First-principles data

Q: What does HSE06 give for a pair made of Si incorporated on the Hf sublattice and Si incorporated on the Hf sublattice in HfZrO$_{4}$ (HZO) (Pc) (polar orthorhombic phase, Hf and Zr in alternate (001) planes, charge -1, spin 1/2, about C1 symmetry) (remark: this charge is never the stable one)?
A: The N↑ − N↓ summed over all Hf atoms is 0.10 electrons, the N↑ − N↓ summed over all O atoms is 0.26 electrons, the N↑ − N↓ summed over all Si atoms is 0.00 electrons and the N↑ − N↓ summed over all Zr atoms is 0.64 electrons.

Q: What does PBEsol on HSE06 geometries give for a pair made of a vacant N site and Hf incorporated on the Si sublattice in β-silicon nitride (charge -2, spin 1/2, on the N site with 3 Si at a mean 1.74 Å, about Cs symmetry)?
A: The N↑ − N↓ summed over all Hf atoms is 0.42 electrons, the N↑ − N↓ summed over all N atoms is 0.26 electrons and the N↑ − N↓ summed over all Si atoms is 0.32 electrons.

Q: What does r2SCAN on HSE06 geometries give for Sb incorporated on the Hf sublattice in zircon-type hafnium silicate (charge 0, spin 1/2, about D2d symmetry) (remark: this charge is never the stable one)?
A: The N↑ − N↓ summed over all Hf atoms is 0.00 electrons, the N↑ − N↓ summed over all O atoms is 0.62 electrons, the N↑ − N↓ summed over all Sb atoms is 0.35 electrons and the N↑ − N↓ summed over all Si atoms is 0.03 electrons.

Task: estimate the HSE06 result for a pair made of Sn incorporated on the Hf sublattice and Si incorporated on the Hf sublattice in monoclinic hafnium oxide (P2$_{1}$/c) (charge +1, spin 1/2, about C1 symmetry).
Answer: N↑ − N↓ summed over all Hf atoms -0.02 electrons, N↑ − N↓ summed over all O atoms 1.03 electrons, N↑ − N↓ summed over all Si atoms -0.01 electrons and N↑ − N↓ summed over all Sn atoms 0.00 electrons

Task: estimate the r2SCAN on HSE06 geometries result for a pair made of Ta incorporated on the Zr sublattice and Hf incorporated on the Zr sublattice in m-zirconia (charge 0, spin 1/2, about C1 symmetry).
Answer: N↑ − N↓ summed over all Hf atoms 0.00 electrons, N↑ − N↓ summed over all O atoms 0.24 electrons, N↑ − N↓ summed over all Ta atoms 0.59 electrons and N↑ − N↓ summed over all Zr atoms 0.16 electrons